Ga3I8Tl in C2/m, No. 12; r2SCAN+rVV10; Tl 6s orbital occupancy per atom: 2.0; occupied Tl 6s band center relative to the valence band maximum: -4.53 eV; Tl 6p orbital occupancy per atom: 0.8; Ga 4s orbital occupancy per atom: 1.4; occupied Ga 4s band center relative to the valence band maximum: -5.43 eV; Ga 4p orbital occupancy per atom: 1.5
C12H8Br2GeN2 in C2/c, No. 15; r2SCAN+rVV10; N 2p orbital occupancy per atom: 3.2; occupied N 2p band center relative to the valence band maximum: -5.73 eV; H 1s orbital occupancy per atom: 0.6; occupied H 1s band center relative to the valence band maximum: -6.33 eV; Ge 4s orbital occupancy per atom: 1.8; occupied Ge 4s band center relative to the valence band maximum: -5.57 eV
K2Li2NpSe4 in C2/m, No. 12; r2SCAN+rVV10; K 3p orbital occupancy per atom: 6.0; occupied K 3p band center relative to the valence band maximum: -13.40 eV; Np 6d orbital occupancy per atom: 2.3; Np 5f orbital occupancy per atom: 3.9; occupied Np 5f band center relative to the valence band maximum: -0.70 eV; Se 4p orbital occupancy per atom: 4.9
CaCl6CrK in P-31c, No. 163; r2SCAN+U+rVV10; K 3p orbital occupancy per atom: 6.0; occupied K 3p band center relative to the valence band maximum: -11.18 eV; Cr 3d orbital occupancy per atom: 4.4; occupied Cr 3d band center relative to the valence band maximum: -1.83 eV; Cl 3p orbital occupancy per atom: 5.6; occupied Cl 3p band center relative to the valence band maximum: -1.46 eV